Compound, System, Theory, Remark, Δz of Sb from the topmost clean-surface atoms (positive outward) [Å], Deviation of the antimony atom from the regular lattice position [Å], Sb–Si nearest-neighbour distance [Å], Sb–Ti nearest-neighbour distance [Å], q_Bader(Sb) [e], Δr_max (host atoms) [Å]
Sb in place of one Ti atom 1.1 Å below the Si/Ti-terminated Ti5Si3(0001) surface, Sb relaxes off the site, rev-vdW-DF2, "not fully relaxed; metastable, as a structure with a displaced host atom lies over 1 eV lower", 1.21, 2.34, 2.68, 3.24, -0.19, 0.16